Calculated properties

| compound | system | method | remark | result |
|---|---|---|---|---|
| bare Mo(110) slab | Al atom (bonded to 2 C and Cl, and to 3 Mo of the surface) of intact adsorbed AlMe2Cl, adsorbed at a surface density of 0.89 × 10¹⁴ per cm² | RPBE ΔSCF on r²SCAN+rVV10 geometries | not checked against measurements; at best metastable, as a reacted form is lower | Al 2p3/2 core-electron binding energy shift (ΔCEBE) relative to Al attached to 2 C and Cl in an isolated (CH3)2AlCl molecule, once the adsorbate-free surface's work function is added -3.08 eV |
| bare α-Al<sub>2</sub>O<sub>3</sub> (0001) substrate | surface Al atom (bonded to 5 O; 1.5 Å below the adsorbate-free surface's top heavy atom) beside reacted SiMe3(OH) (split into C2H7OSi (on Al and O) and CH3 (on Al)), adsorbed at a surface density of 0.73 × 10¹⁴ per cm² | HSE06 ΔSCF on r²SCAN+rVV10 geometries | its lab check passed, but had no case like this; other products may be lower | Al 2p3/2 BE shift from the substrate signal 0.26 eV |
| bare, unpassivated (110) NiAl | surface Al atom (bonded to 6 Ni and 3 Al, and to O of the adsorbate; 0.1 Å above the adsorbate-free surface's top heavy atom; one of 3 alike) beside reacted O3 (split into 3 × O (on Al and Ni)), adsorbed at a surface density of 1.08 × 10¹⁴ per cm² | r²SCAN ΔSCF on r²SCAN+rVV10 geometries | its lab check passed, but had no case like this; other products may be lower | Al 2p3/2 BE shift from the substrate signal 0.29 eV; Al 2p3/2 initial-state shift vs. the substrate line 0.29 eV; final-state (screening) contribution to the Al 2p3/2 binding energy shift from the substrate line 0.00 eV |
| bare, unpassivated (110) RuAl | surface Al atom (bonded to 6 Ru and 3 Al, and to O of the adsorbate; 0.1 Å above the adsorbate-free surface's top heavy atom) beside reacted MoOCl4 (split into Cl3MoO (on Al and Ru) and Cl (on Al and Ru)), adsorbed at a surface density of 1.00 × 10¹⁴ per cm² | r²SCAN ΔSCF on r²SCAN+rVV10 geometries | its lab check passed, but had no case like this; other products may be lower | Al 2p3/2 BE shift from the substrate signal 0.57 eV; Al 2p3/2 initial-state shift vs. the substrate line 0.59 eV; final-state (screening) contribution to the Al 2p3/2 binding energy shift from the substrate line -0.02 eV |